At the CCSD(T)//ωB97X-D3(BJ) level, the gas-phase dissociation VOF3 → VF3 + O (remark: not checked against measurements; some of this molecule's thresholds have a large triples correction) shows a BDE(0 K) of 5.98 eV.
According to LC-ωPBE-D3(BJ)/SMD//B3LYP-D4, the aqueous cleavage of the Ge-H bond of GeH(GeH3)2-H (a cluster model of germanium) by acid hydrolysis with H3O⁺ (3 further explicit waters, etchant at 1 mol/L, direct path with no adduct) (remark: this method missed its lab check; ωB97M-V's barriers for Ge and SiGe are far above those from measured etch rates) has a largest free energy barrier at 25 °C measured from the reactants or any preceding minimum of 145.7 kJ mol⁻¹ and a log₁₀(k_TST/s⁻¹) per bond (25 °C, [etchant] = 1 M) of -12.7.
According to r2SCAN with HSE06 band edges, Fe on Ta's site in Ta3N5 (Cmcm) (on the 4c site with 6 N neighbours at a mean 2.08 Å) (remark: less sure for a partly filled d or f shell; a charge may not be stable; this method missed its lab check) has a transition level ε(2-/3-) measured from the VBM of 2.05 eV and a transition level ε(2-/3-) measured down from the CBM of 0.22 eV.
At the r2SCAN+rVV10//rev-vdW-DF2 level, the sublimation Ga2(NEt2)2(tBu)2Cl2(s) → Ga2(NEt2)2(tBu)2Cl2(g) (molecular solid crystallizing in P-1, primitive cell containing 1 formula unit) (remark: the same calculation in rev-vdW-DF2 missed its lab check on differences between like compounds) shows a static sublimation energy without vibrational contributions of 142.6 kJ mol⁻¹ and a molar sublimation enthalpy Δ_subH_m(298 K) of 139.7 kJ mol⁻¹.
According to rev-vdW-DF2, an adlayer of BH on Ni(111) (0.85 nm² cell) has an electron work function at a surface coverage of 9.4 nm⁻² of 5.45 eV, an average Bader charge per adsorbate at a coverage of 9.4 nm⁻² of 0.12 e, an electron work function at a surface coverage of 11.8 nm⁻² of 5.50 eV, an average Bader charge per adsorbate at a coverage of 11.8 nm⁻² of 0.08 e, an electron work function at a surface coverage of 14.2 nm⁻² of 5.36 eV and an average Bader charge per adsorbate at a coverage of 14.2 nm⁻² of 0.14 e.
According to PBEsol ΔSCF on r2SCAN+rVV10 geometries, a C atom (in C5H13AlO; bonded to H, O and 2 C) of reacted AlMe2(OiPr) (turned into C5H13AlFO (with F from the slab, on Si)) on F-terminated Si(100)-(2×1) (one F per dimer atom) (θ = 0.85 nm⁻²) (remark: its lab check passed, but had no case like this; other products may be lower; less sure, as electrons probably drifted into a level that the hole pulls down) has an EB(C 1s) (adsorbate-free surface E_vac = 0, calibrated to one experimental line) of 292.75 eV.
According to r2SCAN+rVV10, the etch step (*O)2SiF2 + HCOOH(g) → (*O)SiF2(OCHO) + *OH (HCOOH breaking the Si-O back bond) on hydroxylated α-quartz SiO2(0001) surface with a geminal silanol density of 9.7 OH/nm² (1.44 nm² surface cell) has an atomic charge of the reacting Si atom at the transition state from Bader analysis of 3.36 e and an atomic charge of the reacting H atom at the transition state from Bader analysis of 0.64 e.
According to rev-vdW-DF2, an adlayer of atomic O on Ir(111) (1.03 nm² cell) has a mean formation energy per adsorbate at 1.0 per nm², against O2(g) of -1.98 eV, a mean formation energy per adsorbate at 3.9 per nm², against O2(g) of -1.91 eV, a mean formation energy per adsorbate at 5.8 per nm², against O2(g) of -1.83 eV, a mean formation energy per adsorbate at 7.8 per nm², against O2(g) of -1.76 eV, a mean formation energy per adsorbate at 9.7 per nm², against O2(g) of -1.61 eV and a mean formation energy per adsorbate at 11.6 per nm², against O2(g) of -1.46 eV.
At the r2SCAN level, interstitial P (P_i) in o-HfO2 (Pca2_1) (in the energetically most favorable arrangement on its migration route) (remark: a rival form or path lies close; not checked against measurements) shows a lowest of the three principal elastic dipole components, charge -1, Fermi level pinned to the VBM (positive = lattice dilation) of 19.2 eV, an elastic dipole P_mid (intermediate eigenvalue, positive for outward expansion of the crystal), charge -1, EF = VBM of 33.7 eV and a maximum eigenvalue of the elastic dipole tensor Pij for q = -1 and EF = E_VBM (positive = expansive) of 38.9 eV.
According to HSEsol, a lanthanum–oxygen divacancy (V_La–V_O) in rhombohedral LaAlO3 (R-3c) (charge-state-specific ground-state geometry) (remark: rough, as the host's stress is far from linear; depends on the cell's size; not checked against measurements) has a lowest of the three principal elastic dipole components, charge +1, Fermi level pinned to the VBM (positive = lattice dilation) of -7.3 eV, an elastic dipole P_mid (intermediate eigenvalue, positive for outward expansion of the crystal), charge +1, EF = VBM of 3.1 eV and a maximum eigenvalue of the elastic dipole tensor Pij for q = +1 and EF = E_VBM (positive = expansive) of 14.7 eV.
According to r2SCAN ΔSCF on HSE06 geometries, the mean line of the regular O atoms inside the amorphous SiO2 on the channel's lower face in a stack of (001) silicon with ZrO2 over an interlayer of SiO2 (remark: one small model of the interface; includes this model's interface dipole) has an O 1s binding energy shift with respect to the average peak position within the amorphous SiO2 on the upper surface of the channel of 0.03 eV.
At the r2SCAN+rVV10 level, the reaction MoCl5 → MoCl4* + Cl* at a full inhibitor layer of (dimethylamino)trimethylsilane (bound by SiMe3(NMe2) → SiC4H12N* + CH3*; 0.9 per nm²) on Al2O3 (amorphous, bare surface) (1.11 nm² supercell) (remark: an unconfirmed saddle; one patch of a glass that a learned potential made) shows a Mo–O distance between the reacting atoms in the transition state of 2.84 angstrom, a Cl–Al distance between the reacting atoms in the transition state of 3.55 angstrom, a Mo–Cl distance between the reacting atoms in the transition state of 2.31 angstrom and an O–Al distance between the reacting atoms in the transition state of 1.71 angstrom.
According to PBEsol on HSE06 geometries, the C–vacancy complex (C_Si–V_Si) in 4H-SiC (4H polytype, charge -2, spin 1, on the hexagonal site of Si and the quasi-cubic site of Si, about C1 symmetry, nucleus: Si with 4 C at 1.82 to 1.91 Å, 3.78 Å from the atom with the most spin) (remark: the isotropic part lacks core polarization) has a ²⁹Si Fermi contact term of 10.3 MHz and a ²⁹Si anisotropic hyperfine parameter b (with A∥ = a + 2b) of 0.19 MHz.
At the BEEF-vdW on rescaled rev-vdW-DF2 geometries level, Ti-doped Mo(100) (one substitutional dopant, site 4.6 Å below the surface) (remark: the same calculation in rev-vdW-DF2 missed its lab check on pure metals) shows an E_f(Ti_Mo) with respect to solid Ti and Mo of -0.54 eV.
According to harmonic transition-state theory on r2SCAN+rVV10//rev-vdW-DF2, the reaction SiClOH* → SiOH* + Cl* on Mo/Si-terminated tetragonal MoSi2(110) (remark: the same calculation in rev-vdW-DF2 missed its lab check on barriers) has a log10(k1/s⁻¹), forward step, T = 200 °C of 13.0, a log10(k1/s⁻¹), forward step, T = 300 °C of 13.0, a log10(k1/s⁻¹), forward step, T = 400 °C of 12.9 and a log₁₀(k_−1/s⁻¹), reverse step, per site with θ = 1 for each reacting adsorbate, T = 300 °C of 10.4.
According to rev-vdW-DF2, N(CH3)2/C54-TiSi2(111) (Si-terminated, Si precoverage 8.8 nm⁻²) (surface cell area 1.36 nm²) (remark: this method missed its lab check on clean surfaces) has a formation energy relative to CH4(g), NH3(g) and H2(g) of 1.09 eV and a change in E_ads with respect to the pristine surface (positive = less strongly bound) of 0.13 eV.
According to transition-state theory on optB88-vdW//r2SCAN+rVV10, (tert-butylimido)tris(dimethylamido)tantalum adsorbed on a full inhibitor layer of aniline (bound by aniline → C6H6N* + ½ H2; 2.0 per nm²) on bare W(110) (1.48 nm² cell, gas at 10 Pa) (remark: not checked against measurements; with estimated vibrations) has a base-10 logarithm of the equilibrium fractional coverage of the intact adsorbate at 250 °C, without reactions of -4.7.
At the B2GP-PLYP-D3(BJ)//ωB97X-D3(BJ) level, the gas-phase dissociative ionization e⁻ + MeCH=NH → CH2CHNH + H⁺ + 2 e⁻ (parent molecule: ethanimine) (remark: this method's mean absolute error is over its lab check's limit) shows a thermodynamic threshold (T = 0 K) of 17.44 eV.
At the optB88-vdW//rev-vdW-DF2 level, c-CH(O)CH2CH2CHCHCH2CH2CH/Rh(211) (remark: the same calculation in rev-vdW-DF2 missed its lab check) shows a formation energy relative to H2O(g), CH4(g) and H2(g) of 6.30 eV.
According to B3LYP-D4/C-PCM, Ge-H oxidation of GeH(GeH3)(OH)-H (Ge cluster model) by H2O2(aq) (one-step oxidation pathway at c_etchant = 1 M, model with 3 additional explicit H₂O) (remark: this method missed its lab check; B3LYP-D4 and ωB97M-V disagree, so the saddle may be misplaced; ωB97M-V's barriers for Ge and SiGe are far above those from measured etch rates) has an increase in Gibbs energy at 25 °C across the pair of points setting the barrier in ωB97M-V of 112.6 kJ mol⁻¹.
At the optB88-vdW//rev-vdW-DF2 level, the reaction MoO(OH)* → MoO2* + H* on Si-terminated Mo5Si3(110) (remark: this method puts whole depositions too far uphill) shows a reaction energy with each species adsorbed separately of -0.30 eV.
At the HSE06 level, the In adatom defect in free-standing monolayer h-BN (remark: lacks dispersion, which matters here; not checked against measurements) shows a neutral-state formation energy with the In chemical potential set to elemental solid In of 2.25 eV.
At the scalar-relativistic PBE0 level, the isolated neutral Be–Co diatomic system (CM-frame energies, classical scattering off the repulsive wall of the lowest electronic state found) (remark: not checked against measurements) shows a MTCS at 100 eV of 1.60 Å², a MTCS at 300 eV of 0.874 Å², a MTCS at 1000 eV of 0.369 Å² and a MTCS at 3000 eV of 0.147 Å².
According to r2SCAN ΔSCF on HSE06 geometries, a Si atom (bonded to 4 O at 1.60 to 1.65 Å; 2.5 Å into the amorphous SiO2 from the Si0.75Ge0.25/SiO2 interface at the channel's lower face) in a stack of Si0.75Ge0.25(001) channel strained to Si with HfO2/SiO2 as gate dielectric (remark: atoms' shifts narrowly missed their lab check; one small model of the interface; the alloy is an ordered stand-in; the frozen core made Si's shifts 12% too large in test molecules; includes this model's interface dipole) has a Si 2p XPS peak shift toward higher binding energy from the average position inside the Si0.75Ge0.25 of 3.27 eV.
According to r2SCAN, Ni on Si's site in Ni2Si (Pnma) has a point-defect relaxation volume from a 144-site supercell calculation of -0.6 Å³ and a Bader charge on the Ni antisite of -0.03 e.
At the rev-vdW-DF2 level, CH2CHCH on Al-terminated RuAl(100) (remark: this method missed its lab check) shows an E_f (vs. CH4(g), H2(g)) of 2.93 eV.
At the LAK ΔSCF on r2SCAN geometries level, an In atom (with a share of the trapped electrons; neighbours O at 2.11, 2.15, 2.29 and 2.42 Å; nearest metal Zn at 2.61 Å; 2.18 Å from the defect) at an O vacancy holding one H (charge -1; as H on metal; the missing O was bonded to 1 In, 1 Ga and 1 Zn; nearest metals Zn at 1.5 Å, Ga at 1.9 Å, In at 2.2 Å, Zn at 2.7 Å and In at 3.1 Å) in low-density non-crystalline InGaZnO4 (mass density 5.24 g/cm³) (remark: not checked against measurements; a learned potential made the glass; metals trap two of the electrons, and in HSE06 such forms are almost never as stable as charge +1; without the cell's charged background, about 0.2 eV higher per unit of positive charge) shows a core-electron binding energy shift ΔCEBE of In 3d from the In mean in the defect-free film of -0.35 eV.
According to HSE06, interstitial O near the interface of amorphous HfO2 on amorphous In3GaZn2O8 (5.9 Å into the amorphous HfO2 from interface 1, bonded to 2 Hf + 1 O at charge +2, bonded to 3 Hf at charge -2) (remark: one site in one model; the defect moves or rebonds away from this site) has a total spin magnetic moment (q = +2) of 0.00 μB, a shortest bond distance from the O atom, to a neighboring O, charge state +2 of 1.457 angstrom and an IAO charge of the O atom, charge state +2 of -0.42 e.
At the r2SCAN+rVV10 level, Hf0.5Zr0.5O2:Sc (Pca2₁, 6.25% cation-site substitution, 1.56% of O sites vacant for charge balance) (one Hf15Zr15Sc2O63 quasi-random supercell as a single-domain (001) film, equibiaxial strain of 0%, Voigt axes set with 1 on the long axis and 3 on the polarization vector counted from the fluorite structure) (remark: not checked against measurements) shows an e33 of -1.31 C/m2, an e31 of -1.31 C/m2, an e32 of -1.50 C/m2, an e15 of -0.19 C/m2 and an e24 of 0.66 C/m2.
At the r2SCAN level, H interstitial in amorphous In-Ga-Zn-O (In:Ga:Zn = 5:1:3) (sample-averaged) (remark: a learned potential made the glass; the activation energy is too high, to judge by measurements) shows a long-range Em from the lowest-energy site in the +1 charge state of 1.45 eV.
At the HSE06 level, the C–C complex (C_N–C_N) in sinoite (Si2N2O) (charge +1, spin 1/2, about C1 symmetry, nucleus: O with 2 Si at 1.61 to 1.63 Å, 2.82 Å from the atom with the most spin) (remark: this charge is never the stable one) shows an isotropic hyperfine parameter a for ¹⁷O of -1.72 MHz, a ¹⁷O anisotropic HFCC A_aniso (A∥ = A_iso + 2A_aniso) of -4.19 MHz, an oxygen-17 quadrupole coupling constant (QCC) of -5.08 MHz, a η of 0.08, a site spin magnetisation (Voronoi-cell integration) of 0.022 electrons and a p-orbital spin population in the atom's PAW sphere of 0.019 electrons.
At the RPBE on r2SCAN geometries level, Ag replacing N in WN (#221) (remark: not checked against measurements) shows a solution energy of Ag relative to bulk Ag and N2 of 4.89 eV.